CuAlSeS (Cc)
functional: DFT-r2SCAN
r2SCAN-calculated ε_inf: 6.47

RbHg(NO3)Cl2 (P63/mmc)
functional: r²SCAN+rVV10
remark: or more
highest hole effective mass in any crystal direction: 50 m_0

Sr4Zr3TiO12 (P-1)
functional: r²SCAN+rVV10
atomic volume: 13.3 Å³/atom

Ag2ZnSnTeSe3 (Cm), neutral vacancy on the Ag sublattice, Ag-rich limit
functional: r²SCAN+rVV10
formation energy E_f: 0.37 eV

NaGaO2 (sodium metagallate) (Pbca), Mg at an interstitial site
functional: DFT-r2SCAN
binding energy of an extra magnesium atom to the host lattice: -1.61 eV
voltage for inserting one magnesium atom: -0.81 V
volume occupied by a single inserted Mg atom: 19.2 Å3
change in total magnetic moment of the cell on adding one Mg atom: 0.00 μ_B

Co3Ga4(PO4)6 (P-1)
functional: HSE06, on the structure from r²SCAN+U
optical dielectric constant: 3.00

CsNa3Li12Ge4O16 (I4/m)
functional: DFT-r2SCAN
heat of formation: -2.08 eV atom⁻¹

CaAu4Cd2 (I4/mmm)
functional: DFT-r2SCAN
compression modulus: 95 GPa

Th2Si3(0001) surface (P6/mmm)
functional: DFT-r2SCAN
non-dissociative H2 adsorption energy with the r2SCAN functional: -0.06 eV

Cu2Ga2Te3S (C2)
functional: DFT-HSE06
computed smallest valence-to-conduction band separation at the same k-point: 1.42 eV
computed E_g (with SOC): 1.27 eV

Cs2Pd3S4 (Fmmm)
functional: DFT-r2SCAN
G-modulus: 11 GPa
elastic modulus (E): 28 GPa

murdochite-type Ni6MnO8(311) surface
functional: the study of adsorption in HSE06 (starting from r²SCAN's structures)
adsorption energy E_ads of OH calculated with the HSE06 hybrid functional: -0.32 eV

Ti4CuO2 (P-3m1)
functional: DFT-r2SCAN
atomic volume: 12.2 Å³/atom

Nb5Si3 (I4/mcm)
functional: r²SCAN+rVV10
net spin moment: 0.00 Bohr magnetons per atom

NiAs-type titanium monoarsenide (P63/mmc)
functional: DFT-r2SCAN
atomic volume: 17.6 Å³/atom

La3AlSe6 (Cmc21)
functional: DFT-HSE06
computed smallest valence-to-conduction band separation at the same k-point: 2.61 eV
computed E_g (with SOC): 2.59 eV

Ag8In3 (C2/m)
functional: DFT-r2SCAN
mass per unit volume: 9.86 g/cm3
E_compound − E_competing phases: 9 meV per atom
cohesive energy per atom: 2.79 eV atom⁻¹
electronic DOS g(E_F): 0.27 per eV per atom

Y15ScAu16 (Fm-3m)
functional: DFT-r2SCAN
compression modulus: 96 GPa

La3GaO(110) surface (Pm-3m)
functional: r²SCAN+rVV10
WF: 2.55 eV

Sc3Al2B2 (Cmmm)
functional: DFT-r2SCAN
net spin moment: 0.00 Bohr magnetons per atom

Y4ZnTe3 (Cmmm)
functional: r²SCAN+rVV10
heat of formation: -1.28 eV atom⁻¹

Y8TcSi7O28 (P1)
functional: PBE0
computed energy band gap: 3.30 eV

Rb2TaNiS4 (C2/c), neutral Ta vacancy, Ta-rich
functional: r²SCAN+rVV10
formation energy E_f: 5.27 eV

Ta3Ga2N (P4132)
functional: DFT-r2SCAN
heat of formation: -0.62 eV atom⁻¹